When one rhenium atom on an unsupported 1H-phase MoS2 monolayer with one sulfur vacancy on the upper side is calculated with rev-vdW-DF2 on r2SCAN+rVV10 geometries (remark: the same calculation in r2SCAN+rVV10 missed its lab check; a lower state that displaces an atom of the sheet isn't counted), the most favourable site energy, adatom on the perfect sheet taken as zero is -2.73 eV. When single Re atom on free-standing graphene with a C monovacancy whose 3 edge atoms are substituted by N is calculated with RPBE on r2SCAN+rVV10 geometries (remark: the same calculation in r2SCAN+rVV10 missed its lab check; a lower state that displaces an atom of the sheet isn't counted), the most favourable site energy, adatom on the perfect sheet taken as zero is -4.15 eV. We ran rev-vdW-DF2 on r2SCAN+rVV10 geometries on an isolated Re atom on suspended single-layer h-BN with a V_B defect whose 3 nearest-neighbour atoms are replaced by O (remark: the same calculation in r2SCAN+rVV10 missed its lab check; the top is a crossing of two electronic states) and found that its transition-state energy for passing through the sheet, relative to an adatom on the pristine sheet is 1.46 eV. We ran rev-vdW-DF2 on r2SCAN+rVV10 geometries on one Re atom on free-standing monolayer 1H-WS2 with two S vacancies, one in each face and as close as they can be (remark: the same calculation in r2SCAN+rVV10 missed its lab check) and found that its most favourable site energy, adatom on the perfect sheet taken as zero is -2.88 eV and its transition-state energy for passing through the sheet, relative to an adatom on the pristine sheet is -0.23 eV.